Simulation summary

Compound & System & Theory & Remark & ΔBE(Zr 3d5/2) vs. the substrate peak [eV] & Initial-state contribution to the Zr 3d5/2 core-level shift relative to the substrate peak [eV] & Final-state component of the Zr 3d5/2 CLS (referenced to the substrate line) [eV] \\
\hline
bare monoclinic ZrO2(001) & surface Zr atom (bonded to 5 O, and to O of the adsorbate; 0.9 Å below the adsorbate-free surface's top heavy atom) beside reacted MeOH (split into CH3O (on Zr) and H (on O)), coverage 0.93 per nm² & r2SCAN ΔSCF on r2SCAN+rVV10 geometries & its lab check passed, but had no case like this; the surface is metastable, as it has a lower form; other products may be lower; less sure for a transition metal in a compound & -0.01 & -0.13 & 0.12 \\